Calculated properties

Crystal  System  Method  Remark  Result
COH(a) → OH(a) + C(a) on a tetragonal WSi₂(112) slab terminated by Si  -  optB88-vdW//rev-vdW-DF2  not checked against measurements; the surface itself rearranges  reaction energy with each species adsorbed separately -1.20 eV
monoclinic (P21/c) ZrO2 with Y on 3.12% of the cation sites and F on 1.56% of the anion sites  stress-free, one quasi-random Zr31YO63F cell  DFT-HSE06  not checked against measurements  direction-averaged optical permittivity 4.46
atomic carbon on the aluminum-terminated (100) facet of NiAl in the CsCl structure (one adatom per cell)  surface cell area 131 Å²  r²SCAN + Boltzmann transport  this method missed its lab check on pure metals  drift-momentum loss fraction 1 − p on electron scattering (specular = 0) 0.434; dρ/d(1/t) per surface in the thick-film limit 4.93 μΩ cm nm; defect cross-section for diffuse scattering 54.0 Å²; surface-defect resistivity increase times thickness, referred to the clean surface, per 1 nm⁻² of defects 6.14 μΩ cm nm
perovskite-type SrTiO₃/BaTiO₃ superlattice with (111) interfaces  (m, n) = (1, 3) cation layers, stress σ = 0, space group R3m  r²SCAN+rVV10  not checked against measurements  proportion of the valence band edge derived from oxygen states 0.99; Ti character of the CBM 0.90; O character of the CBM 0.08
gas-phase dissociation Sn(nBu)Cl3⁺ → Sn(nBu)Cl2 + Cl⁺  -  ωB97M-V//ωB97X-D3(BJ)  not checked against measurements  ΔE_diss(0 K) 7.03 eV
amorphous In-Zn oxide (In:Zn = 1:1)  O atom (bonded to 2 In and 2 Zn; 3.81 Å from the defect) at an O vacancy holding one H (charge -1; as H on metal; the missing O was bonded to 2 In and 1 Zn; nearest metals In at 1.9 Å, Zn at 2.1 Å, In at 2.2 Å, In at 3.2 Å and Zn at 3.6 Å)  LAK on r²SCAN geometries  such values missed their lab check; a learned potential made the glass; the structure isn't a minimum in HSE06; it may ionize in a larger cell; metals trap two of the electrons, and in HSE06 such forms are almost never as stable as charge +1  electric quadrupole coupling constant C_Q of the O-17 nucleus -1.46 MHz
clean Co(0001) surface  Al atom (in CH3Al; bonded to C, and to 3 Co of the surface) of reacted AlMe3 (split into CH3Al (on Co) and 2 × CH3 (on Co)), surface coverage 1.19 nm⁻²  RPBE ΔSCF on r²SCAN+rVV10 geometries  its lab check passed, but had no case like this; its calibration, in a metal, may not carry over; other products may be lower  Al 2p3/2 XPS peak position on a Fermi-referenced binding-energy scale calibrated with one measured line 72.49 eV
the reaction BC* → B* + C* on Mo(321)  -  RPBE//rev-vdW-DF2  only an estimate, as no saddle converged  activation energy from the adsorbed reactant 0.92 eV
a-InGaZnO₄ (low density, 5.53 g/cc)  O atom (neighbours Ga at 1.85 Å (which has 4 O), Ga at 1.88 Å (4 O), In at 2.11 Å (5 O); 2.6 Å from the defect) at an O vacancy holding one H (charge -1; as H on metal; the missing O was bonded to 2 In and 1 Ga; nearest metals Ga at 2.0 Å, In at 2.6 Å, In at 2.9 Å, Ga at 2.9 Å and Zn at 3.3 Å)  DFT-r2SCAN  not checked against measurements; a learned potential made the glass; metals trap two of the electrons, and in HSE06 such forms are almost never as stable as charge +1; without the cell's charged background, about 0.2 eV higher per unit of positive charge; with the core hole its sign may differ  initial-state O 1s binding energy relative to the average for oxygen in the defect-free film 0.13 eV; change in the atom's initial-state O 1s binding energy on introducing the defect 0.47 eV
methylated a-SiO₂ slab modeling SiOCH, bearing 2.8 Si-CH₃ groups and 1.4 OH groups per nm²  reaction O-H* + SiH3(nBu) → O-SiH2(nBu)* + H2 (SiH3(nBu) = butylsilane), lateral cell area 1.45 nm², under 10 Pa of gas  transition-state theory on optB88-vdW//r²SCAN+rVV10  r2SCAN+rVV10 missed its lab check on sticking probabilities; one patch of a glass that a learned potential made; the slab may have a lower form  activation energy for reaction out of the adsorbed state from the Arrhenius equation at 250 °C 1.53 eV; decadic logarithm of the rate coefficient in s⁻¹ for reaction out of the adsorbed state at 250 °C -3.0; log10 kr (reverse reaction, kr in s⁻¹) at 250 °C -12.6; log10 γ (γ = reaction probability per collision) at 250 °C -13.5
regular Si-Si bond with added 2 H near the interface of SiO2 on Si(001)  d_int = 0.2 Å (in a-SiO₂, from interface #2)  DFT-r2SCAN  one site in one model; not checked against measurements  ΔE_rxn for passivation (ref. molecular H₂, EF at Si midgap, neg. = exothermic) 0.40 eV
clean Ru(0001) surface  bis(cyclopentadienyl)ruthenium adsorbed on a full inhibitor layer of bis(dimethylamino)dimethylsilane (bound by SiMe2(NMe2)2 → SiC6H17N2* + ½ H2; 1.9 per nm²), lateral cell area 1.57 nm², under 10 Pa of gas  transition-state theory on r²SCAN+rVV10  not checked against measurements; with estimated vibrations  log₁₀ of the equilibrium fractional surface coverage of the undissociated molecule at 250 °C, reactions excluded -5.7